Formula; Space group; System; Theory; Remark; Calculated band gap [eV]; expt.
rhombohedral strontium titanium bismuth selenide (Sr2TiBiSe6); No. 148; -; DFT-r2SCAN; -; 0.00; -
tetragonal intermetallic Ti3Pt4Bi4; No. 121; +1% biaxial strain parallel to (100); evGW0@r2SCAN; -; 0.59; -
trigonal magnesium cadmium zinc sulfide (Mg2CdZnS4); No. 156; P3m1 ordering, 40% unlike pairs; SCAN+rVV10; -; 2.41; -
orthorhombic gallium aluminum selenide (GaAlSe3); No. 36; ε_[001] = +1%, uniaxial; DD-RSH-CAM; -; 2.03; -
tetragonal Cd4SSe2Te; No. 123; P = 3 GPa; OFR2; -; 0.00; -
cubic intermetallic CrNi2In; No. 221; -; DFT-PBEsol; -; 0.00; -
monoclinic intermetallic Co6Mn5Fe; No. 12; -; DFT-HSE06; doubtful: it relaxed to a cell whose proportions differ from the given one's by over 8%; 0.00; -
hexagonal zinc telluride (ZnTe); No. 194; -; DFT-HSE06; -; 0.00; ZnTe (zincblende, F-43m): band gap = 2.3 eV